- titanium(III) oxide (Fddd): r2SCAN (remark: the magnetic order is undecided) max. atomic moment 0.38 μ_B, volume magnetization μ0M 0.15 T, absolute value of the spin polarization at EF 16 %, min(E_non-FM) − EFM 0.9 meV per magnetic atom
- NpRh2Si2 (Fmmm): PBE max. atomic moment 3.48 μ_B, volume magnetization μ0M 0.00 T, absolute value of the spin polarization at EF 0.0 %, min(E_non-FM) − EFM -94 meV per magnetic atom